formula, system, theory, remark, "migration barrier from the lowest-energy site to the highest saddle point on the most favorable path through the glass, median across 5 simulation cells [eV]"
a-LaAlO3, one Kr atom, PBE0-D3(BJ) on r²SCAN+rVV10 geometries, "not checked against measurements; a learned potential made the glass; in some cells a lower path may be missing, or the energy may include a settling of the glass, or what the saddle joins is unconfirmed, or the barrier is only a lower bound for its path, or counted from a lower form of the glass", 2.96